DFT results

According to r2SCAN on HSE06 geometries, Sn on Ga's site next to a vacancy of Ga in zinc-blende GaAs [F-43m] (charge 0, spin 1, about Cs symmetry, nucleus: As with 3 Ga at 2.44 to 2.46 Å, with the most spin) (remark: probably depends on the cell's size; the isotropic part lacks core polarization; in a test radical the isotropic part was over 25% off the all-electron value) has a ⁷⁵As isotropic hyperfine coupling constant a_iso of 158 MHz and an axial component T of the As-75 hyperfine tensor (A∥ = a_iso + 2T) of 55.8 MHz.